First-principles data

According to MACE-MPA-0+D3(BJ) (machine-learned potential), Sc5InN6 (#12) has a modulus of rigidity (Hill average) of 150.8 GPa, an E_Hill of 363.5 GPa, a Poisson's ratio (Hill) of 0.205, a longitudinal wave velocity of the polycrystalline aggregate of 8.887 km s⁻¹, a polycrystalline shear wave velocity of 5.411 km s⁻¹ and a Debye temperature (elastic) of 791.1 K.

At the DFT (r2SCAN) level, a neutral Mo vacancy in MoB4 (Immm) (25-atom cell) shows an electronic density of states near the Fermi level (within about 0.4 eV) of 0.184 states/eV per atom.

According to hybrid DFT (HSE06), a sheet of ordered MoS1.5Se0.5 has a calculated E_gap of 2.07 eV.

At the PET-OMat-S (machine-learned potential) level, HfSnS4 (#74) shows a modulus of rigidity (Hill average) of 24.40 GPa and an E_Hill of 60.14 GPa.

According to DFT-PBEsol, the point defect Fe_{Sc} in ScAl2N3 (#186) (1 of 6 replaced) has a M_tot per cell of 5 μ_B and a largest single-site spin moment (m_max) of 3.215 μ_B.

According to PET-OMAD-S (machine-learned potential), Ta2VN3 (P3) has a C44 of 192.5 GPa.

At the DFT-PBEsol level, MgMn6Sn3Ge3 (#187) shows an electronic density of states near the Fermi level (within about 0.4 eV) of 0.628 states/eV per atom, a spin polarization near the Fermi level of -9.43 %, a largest single-site spin moment (m_max) of 2.180 μ_B and a mixing energy relative to MgMn6Sn6 and MgMn6Ge6 in the P6/mmm structure of 62.19 meV atom⁻¹.

According to hybrid DFT (HSE06), the (11-20) In3PAs2 surface (#156) (t_film = 4.3 Å) has an ionization energy of 5.56 eV.

At the HSE06@PBE level, the (11-20) surface of LiBSe2 (P3m1) (5.3 Å film) shows a calculated E_gap of 2.05 eV.

At the DFT-PBEsol level, Na5InS4 (#11) shows a length of lattice vector a of 6.700 Å, a length of lattice vector b of 8.755 Å, a lattice constant c of 7.807 Å, a mass per unit volume of 2.597 g/cm^3, a mean distance to the closest neighbouring atom of 2.620 Å and a lattice angle β of the conventional cell of 91.07 °.

At the DFT (LDA) level, the neutral point defect O_{i} in ordered W0.25Mo0.75S1.5Se0.5 (#156) (36-atom supercell, referenced to the pure elements) (remark: doubtful: it includes the strain energy of another functional's geometry) shows a ΔEf of -0.79 eV.

At the DFT (r2SCAN) level, the (11-20) ThPd2H2 surface (#191) (t_film = 6.9 Å) shows an electron work function of 3.65 eV.